First-principles data

PBE+D3(BJ) run on Ge2SeS3 (Cm) finished: me* = 0.56 m0
GGA-PBE run on Co, thin (111)-oriented layer, thickness ~14 Å, Rh replacing the outermost Co atoms finished: net magnetic moment μ = 1.3 μB per atom
PBE+D3(BJ) run on GaIn₅As₅Sb (P3m1) finished: theoretical ε(lowest unoccupied) − ε(highest occupied) = 0.000 eV
GGA-PBE run on NbYO₄ (P2/c), neutral hydrogen interstitial defect, relative to the pure elements, supercell of 24 atoms (remark: doubtful: it includes the strain energy of another functional's geometry) finished: formation energy E_f = 1.7 eV
MACE-MPA-0 (machine-learned potential) run on Li3BN2 (I41/amd) finished: formation energy = -0.9 eV/atom; vs observed: Li3BN2 (phase not stated): formation enthalpy -534.5 kJ/mol, or -0.9233 eV/atom (298 K, oxide melt solution calorimetry)
GGA-PBE run on Hf₃O (R3̄c), fluorine incorporated on the oxygen sublattice, 1/8 substitution finished: substitutional energy = 2.2 eV
LAK run on Rh₂NiTe₄ (Cm) (remark: doubtful: it includes the strain energy of another functional's geometry) finished: ΔE_mix vs. C2/m Rh₃Te₄ and C2/m Ni₃Te₄ = -1.780 meV per atom
GGA-PBEsol run on In₄CuAg (100) surface (I422), slab thickness = 6.8 Å finished: surface energy per unit area = 0.6 J/m2